Simulation summary

- 3C-SiC [#216], neutral C self-interstitial, 54-atom supercell: DFT-PBEsol (remark: doubtful: the moment doesn't fit the electron count, so bands are partly filled on this k-mesh) total spin moment ms of the cell 0.963 μ_B, maximum spin magnetic moment on a single atom 0.105 μ_B
- monoclinic InAl3N4 [#8], neutral N vacancy (site 1 of 4), 32-site supercell, all Δμ = 0 relative to the elemental phases: DFT-PBE (remark: doubtful: it includes the strain energy of another functional's geometry) defect formation energy 2.82 eV